First-principles data

NbSiC2 in R3m was studied in PET-MAD-S 1.6 (machine-learned potential) (remark: without LO-TO splitting), where its highest phonon wavenumber at q = 0 (without LO–TO splitting) equals 762 cm^-1.